Compound & Space group & Case & Method & Remark & ΔE$_{f}$ [eV] \\
\hline
La2YScO6 & Pm & neutral La vacancy (site 2 of 2), 30-atom cell, from the pure elements & MS-PBEl & doubtful: it includes the strain energy of another functional's geometry & 10.3 \\
WPt$_{6}$Zn & P4/mmm, tetragonal & neutral vacant platinum site (next to 8 Pt, 2 W and 2 Zn), 32-atom supercell, elemental reference states & r2SCAN meta-GGA & - & 1.5 \\
Mg4La2PdAu & Amm2 & neutral La-on-Mg antisite (next to 1 Au, 5 La, 4 Mg and 2 Pd), 32-atom cell, from the pure elements & SevenNet-l3i5 (machine-learned potential) & - & 0.4 \\
Zr$_{2}$S$_{3}$ & C2/m, monoclinic & neutral vacant zirconium site (site 1 of 3), 30-atom simulation cell, S-rich chemical potentials & TM & doubtful: it includes the strain energy of another functional's geometry & -1.2 \\